DFT results

Pd8Cu3 intermetallic (No. 12), (100)-oriented surface, 8.3-Å-thick slab
functional: OFR2
density of states within about 0.2 eV of the Fermi level: 1.380 states/eV per atom

hafnium niobium nitride (HfNbN2) (No. 57), (100)-oriented surface, 12.2-Å-thick slab
functional: HISS+SOC
calculated band gap: 0.00 eV